crystal	system	functional	remark	contact hyperfine parameter for O-17 [MHz]	¹⁷O hyperfine principal value (smallest in magnitude) [MHz]	¹⁷O hyperfine coupling A_yy (intermediate-magnitude principal value) [MHz]	largest-magnitude principal value of the ¹⁷O hyperfine tensor [MHz]
amorphous 1:1:2 indium-gallium-zinc oxide	O atom (neighbours In at 2.12 Å (which has 4 O), In at 2.16 Å (5 O), In at 2.32 Å (5 O), In at 2.40 Å (6 O); 2.87 Å from the defect) at an O vacancy with one H 4.3 Å away (charge 0; as H on metal; the missing O was bonded to 2 In and 2 Zn; the metals nearest to the vacant site are Zn at 1.9 Å, In at 2.1 Å, Zn at 2.2 Å, Zn at 2.6 Å and Zn at 3.2 Å)	LAK on r2SCAN geometries	not checked against measurements; a learned potential made the glass; it may ionize in a larger cell; this form is never the stable one in HSE06	-48.2	-40.2	-40.3	-64.0
amorphous InGaZnO4 of low density (4.75 g/cm³)	O atom (neighbours Ga at 1.91 Å (which has 4 O), Zn at 2.02 Å (4 O), In at 2.18 Å (4 O), In at 2.21 Å (5 O); 3.13 Å from the defect) at an O vacancy with one H 3.1 Å away (charge 0; as H on metal; the missing O was bonded to 1 In, 1 Ga and 1 Zn; the metals nearest to the vacant site are In at 1.7 Å, Zn at 2.2 Å, Zn at 3.2 Å, In at 3.4 Å and Ga at 3.4 Å)	LAK on r2SCAN geometries	not checked against measurements; a learned potential made the glass; this form is never the stable one in HSE06	-65.3	-54.5	-54.9	-86.6
a-Ga2O3	O atom (neighbours Ga at 1.85 Å (which has 4 O), Ga at 1.88 Å (4 O), Ga at 1.88 Å (2 O); 2.6 Å from the defect) at an O vacancy holding one H (charge 0; as H on metal; the missing O was bonded to 3 Ga; nearest metals Ga at 1.9 Å, Ga at 2.2 Å, Ga at 2.3 Å, Ga at 3.0 Å and Ga at 3.5 Å)	r²SCAN	not checked against measurements; a learned potential made the glass; this form is never the stable one in HSE06	-81.0	-71.0	-72.0	-101